Computed values

According to r2SCAN+rVV10, perovskite PbTiO3 ((001) film at +1% biaxial strain, space group Amm2) (remark: not checked against measurements) has a mean bond length of Pb of 2.687 Å, a shortest bond of Pb of 2.422 Å, an effective coordination number of Pb of 9.1, a largest displacement of Pb from its ideal site of 0.40 Å, a mean bond length of Ti of 1.923 Å and a shortest bond of Ti of 1.837 Å.